Q: What does r²SCAN with HSE06 band edges give for vanadium (V, which isn't a vacancy) on Pb's site in tetragonal PbTiO3 (space group P4mm) (remark: this method missed its lab check on levels)?
A: The ZPL energy for electron capture by the +3 charge state is 1.66 eV.

Q: What does r2SCAN give for a Zn atom (bonded to 4 O; 3.90 Å from the defect) at an O vacancy with one H 2.4 Å away (charge -1; as H on metal; the missing O was bonded to 4 Zn; the metals nearest to the vacant site are Zn at 1.6 Å, Zn at 1.6 Å, Zn at 1.8 Å, Zn at 2.3 Å and Zn at 3.2 Å) in amorphous Ga-Zn oxide (Ga:Zn = 1:5) (remark: not checked against measurements; a learned potential made the glass; the structure isn't a minimum in HSE06; it may ionize in a larger cell; metals trap two of the electrons, and in HSE06 such forms are almost never as stable as charge +1; without the cell's charged background, about 0.2 eV higher per unit of positive charge; with the core hole its sign may differ)?
A: The initial-state chemical shift of the Zn 1s binding energy from its mean in the defect-free film is -0.23 eV and the defect-induced initial-state shift in the Zn 1s binding energy of the same atom is -0.14 eV.